First-principles data

compound, case, method, remark, "d_min(Zn–X), X = any neighbouring atom [angstrom]"
"an extra Zn atom in hydrogenated amorphous silicon, with 10% H", "charge 0, mean over cells' lowest sites", r2SCAN, this method missed its lab check; a learned potential made the glass, 2.26